[HSE06] tetragonal La₂ScTe₂S₂ (100) surface [No. 139], 7.2 Å thick film: density of states within about 0.2 eV of the Fermi level = 0.281 states/eV per atom
[HSE06] tetragonal Ag₂HgGeS₄ [No. 121], O dopant on a S site, substituted fraction x = 1/16: theoretical widest gap near the Fermi level = 1.182 eV, theoretical gap between filled and empty levels = 1.182 eV
[PBEsol] La3P2S [P-3m1]: volume = 26.0 Å³/atom
[GW (G₀W₀@r2SCAN)] KAuH3 [I4/mmm]: theoretical widest gap near the Fermi level = 1.857 eV, theoretical gap between filled and empty levels = 1.857 eV